Computed values

Compound	Symmetry	Method	Result
tetragonal BeZnGe₂N₄	I4̄	DFT-r2SCAN	closest Be–N contact distance 1.80 angstrom; closest Ge–N contact distance 1.86 angstrom; closest Zn–N contact distance 2.00 angstrom
monoclinic Ti₉SnO₂₀ (titanium tin oxide)	C2/m	DFT-r2SCAN	closest Ti–O contact distance 1.89 angstrom; closest Sn–O contact distance 2.04 angstrom
orthorhombic Ba₄InNbO₈ (barium indium niobium oxide)	Cmmm	DFT-r2SCAN	closest Nb–O contact distance 1.98 angstrom; closest In–O contact distance 2.15 angstrom; closest Ba–O contact distance 2.57 angstrom
trigonal SrIr₂O₆ (strontium iridium oxide)	P3̄1m	DFT-r2SCAN	closest Ir–O contact distance 1.96 angstrom; closest Sr–O contact distance 2.52 angstrom
orthorhombic CdAg₂SiSe₂S₂	Fmm2	DFT-r2SCAN	closest Si–S contact distance 2.15 angstrom; closest Si–Se contact distance 2.29 angstrom; closest Ag–S contact distance 2.53 angstrom; closest Cd–S contact distance 2.60 angstrom
rhombohedral Nb₃N₂ (niobium nitride)	R3̄c	DFT-r2SCAN	closest Nb–N contact distance 2.14 angstrom
monoclinic CoV₂O₁₀P₂	P2₁/c	r2SCAN+U	closest P–O contact distance 1.52 angstrom; closest V–O contact distance 1.65 angstrom; closest Co–O contact distance 2.06 angstrom
Ba3GaO4F	I4/mcm	DFT-r2SCAN	closest Ga–O contact distance 1.87 angstrom; closest Ba–O contact distance 2.61 angstrom; closest Ba–F contact distance 2.69 angstrom
Mn2FeNbO6	R3	r2SCAN+U	closest Nb–O contact distance 1.91 angstrom; closest Fe–O contact distance 1.94 angstrom; closest Mn–O contact distance 2.09 angstrom
NbAs	I41md	DFT-r2SCAN	closest Nb–As contact distance 2.62 angstrom
tetragonal thallium monoselenide	-	r2SCAN+rVV10	closest Tl–Se contact distance 2.70 angstrom
rhombohedral Ga₃AlO₆ (gallium aluminum oxide)	R3̄	DFT-r2SCAN	closest Al–O contact distance 1.87 angstrom; closest Ga–O contact distance 1.91 angstrom
filled skutterudite Fe₄YbP₁₂	-	DFT-r2SCAN	closest Fe–P contact distance 2.24 angstrom; closest Yb–P contact distance 2.97 angstrom
C15 Pt₂Eu	-	DFT-r2SCAN	Pt–Pt nearest-neighbor distance 2.74 angstrom; closest Eu–Pt contact distance 3.21 angstrom
cubic Mg₄Rh₇As₆ (magnesium rhodium arsenide)	Im3̄m	DFT-r2SCAN	closest Rh–As contact distance 2.52 angstrom; closest Mg–Rh contact distance 2.86 angstrom
trigonal U₂AsN₂	P3̄m1	DFT-r2SCAN	closest U–N contact distance 2.28 angstrom; closest U–As contact distance 2.97 angstrom
TaMoO4	Cmmm	r2SCAN+U	closest Ta–O contact distance 1.95 angstrom; closest Mo–O contact distance 2.11 angstrom
Nb3AsTe3	P63/m	DFT-r2SCAN	closest Nb–As contact distance 2.67 angstrom; closest Nb–Te contact distance 2.75 angstrom
cubanite (CuFe2S3)	Pnma	DFT-r2SCAN	closest Fe–S contact distance 2.26 angstrom; closest Cu–S contact distance 2.27 angstrom
rhombohedral Al₃SnB₄O₁₂	R32	DFT-r2SCAN	closest B–O contact distance 1.37 angstrom; closest Al–O contact distance 1.87 angstrom; closest Sn–O contact distance 2.32 angstrom
cubic Ag₂Mg₂F₇ (silver magnesium fluoride)	Fd3̄m	DFT-r2SCAN	closest Mg–F contact distance 1.97 angstrom; closest Ag–F contact distance 2.22 angstrom
tetragonal CdBeGe₂P₄	I4̄	DFT-r2SCAN	closest Be–P contact distance 2.22 angstrom; closest Ge–P contact distance 2.32 angstrom; closest Cd–P contact distance 2.50 angstrom
RbAu(SO4)2	P-1	DFT-r2SCAN	closest S–O contact distance 1.44 angstrom; closest Au–O contact distance 2.00 angstrom; closest Rb–O contact distance 3.00 angstrom
monoclinic Ba₃Zr₂MoO₉ (barium zirconium molybdenum oxide)	C2/m	r2SCAN+U	closest Mo–O contact distance 2.02 angstrom; closest Zr–O contact distance 2.07 angstrom; closest Ba–O contact distance 2.89 angstrom
Nd2MgTiO6	P21/c	DFT-r2SCAN	closest Ti–O contact distance 1.96 angstrom; closest Mg–O contact distance 2.06 angstrom; closest Nd–O contact distance 2.35 angstrom
monoclinic RbZnSO₄Cl	P2₁/c	DFT-r2SCAN	closest S–O contact distance 1.45 angstrom; closest Zn–O contact distance 1.95 angstrom; closest Zn–Cl contact distance 2.19 angstrom; closest Rb–O contact distance 2.91 angstrom
monoclinic yttrium polyphosphate (YP₃O₉)	Cc	DFT-r2SCAN	closest P–O contact distance 1.48 angstrom; closest Y–O contact distance 2.23 angstrom
orthorhombic YbRhIn₂ intermetallic	Cmcm	DFT-r2SCAN	closest Rh–In contact distance 2.76 angstrom; closest Yb–Rh contact distance 2.91 angstrom
rhombohedral Sr₆ScAlB₆O₁₈	R3̄	DFT-r2SCAN	closest B–O contact distance 1.37 angstrom; closest Al–O contact distance 1.91 angstrom; closest Sc–O contact distance 2.13 angstrom; closest Sr–O contact distance 2.52 angstrom
orthorhombic BaAu₂SnS₄ (barium gold tin sulfide)	C222₁	r2SCAN+rVV10	closest Au–S contact distance 2.32 angstrom; closest Sn–S contact distance 2.43 angstrom; closest Ba–S contact distance 3.24 angstrom
monoclinic Y₂MnCrO₆ (yttrium manganese chromium oxide)	P2₁/c	r2SCAN+U	closest Mn–O contact distance 1.90 angstrom; closest Cr–O contact distance 1.97 angstrom; closest Y–O contact distance 2.23 angstrom
monoclinic Na₂Ge₃P₃	C2/m	DFT-r2SCAN	closest Ge–P contact distance 2.32 angstrom; closest Na–P contact distance 2.97 angstrom